At the r²SCAN+D3(BJ) level, 1T-vanadium(IV) sulfide shows a density of states within about 0.2 eV of the Fermi energy of 0.329 states/eV per atom, a mean Fermi velocity ⟨vF⟩ of 1.528 10⁵ m/s, a spin polarization near the Fermi level of 67.86 % and a maximum site-projected spin moment of 1.089 μB.

According to HSE06, TiNbC (No. 109) (cell parameters taken from TiVC) has a density of states within about 0.4 eV of the Fermi energy of 0.434 states/eV per atom.

At the MGGAC level, TiNbVBi (No. 139) (+0.5% isotropic strain within the (100) plane) shows a theoretical bandgap of 0.00 eV.

At the r²SCAN level, CsK3Au2As2 (No. 6) shows a frequency of the lowest Γ-point optical mode (negative values denote imaginary frequencies) of 41.43 1/cm.

According to LDA, VMo2P3 (No. 155) has a volume of 13.5 Å³ per atom.

According to r²SCAN, IrCuAl2 (P63mc) has a resistivity ρ at 300 K of 13.9 μΩ cm.

At the r²SCAN level, ErCu4Zn (No. 216) (cell parameters taken from ScCu4Zn) shows a magnetic moment of 0.48 μB per atom.

According to SevenNet-l3i5 (machine-learned potential), MgYPdAu (No. 216) has a volume of 20.2 Å³ per atom.

At the r²SCAN level, AlRh2NiC (P4/mmm) shows a density of states within about 0.2 eV of the Fermi energy of 0.643 states/eV per atom.

According to PET-MAD-S 1.6+D3(BJ) (machine-learned potential), Ga7P3AsSb3 (No. 160) has a frequency of the lowest Γ-point optical mode (negative values denote imaginary frequencies) of 32.15 1/cm, an average lattice thermal conductivity at room temperature of 16.82 W m⁻¹ K⁻¹, a phonon thermal conductivity perpendicular to the c-axis at room temperature of 19.35 W m⁻¹ K⁻¹, a lattice contribution to the c-axis thermal conductivity at room temperature of 11.75 W m⁻¹ K⁻¹ and a mean phonon thermal conductivity κph at room temperature, excluding phonon-isotope scattering of 17.16 W m⁻¹ K⁻¹.

According to PBEsol, Ca2Hf3O8 (No. 12) ([100]–[010] shear strain: +2.25%) has a frequency of the lowest Γ-point optical mode (negative values denote imaginary frequencies) of 86.26 1/cm, a mean electronic dielectric constant ε∞ of 3.904 and a long-wavelength index of refraction (isotropic average) of 1.976.

At the LDA level, Li3AgSr4As4 (No. 121) shows a volume of 22.3 Å³ per atom.

According to r²SCAN+D3(BJ), NbF4 (niobium(IV) fluoride) (No. 139) has a volume of 13.1 Å³ per atom.

At the HSE06 level, Pb4SnS5 (No. 139) shows a volume of 26.2 Å³ per atom.

According to PBEsol, Ti2AgPdGa2 (P-6m2) (at 12 GPa) (remark: without LO-TO splitting) has an ω_max(Γ) of 315 1/cm.

At the HSE06 level, CoRh3O8 (No. 166) shows a theoretical bandgap of 0.00 eV.